Calculated properties

According to PET-OMat-S (machine-learned potential), PdPt6Li (P4/mmm, no. 123) has a second-order elastic constant C44 of 91.36 GPa.

At the vdW-DF-cx level, ZrBe5 (P6/mmm, no. 191) (remark: doubtful: the result may have an error that comes from the set-up or the analysis) shows a second-order elastic constant C44 of 160.3 GPa, an isotropic Poisson ratio (VRH) of 0.116, a longitudinal wave speed cL in a polycrystal of 8.789 km s⁻¹, a shear sound speed (polycrystalline) of 5.795 km s⁻¹ and a ΘD (elastic) of 864.1 K.

At the PET-OMat-S (machine-learned potential) level, Ga2In3PAs4 (R3m, no. 160) shows a second-order elastic constant C44 of 25.88 GPa, an isotropic Poisson ratio (VRH) of 0.268, a Vickers hardness predicted by an empirical model of 4.414 GPa, a longitudinal wave speed cL in a polycrystal of 4.264 km s⁻¹, a shear sound speed (polycrystalline) of 2.402 km s⁻¹ and a ΘD (elastic) of 266.2 K.

At the PET-OMat-S (machine-learned potential) level, ilmenite-type SnMgO3 (R-3, no. 148) shows a second-order elastic constant C44 of 65.08 GPa, an isotropic Poisson ratio (VRH) of 0.276, a longitudinal wave speed cL in a polycrystal of 6.614 km s⁻¹, a shear sound speed (polycrystalline) of 3.677 km s⁻¹ and a ΘD (elastic) of 536.5 K.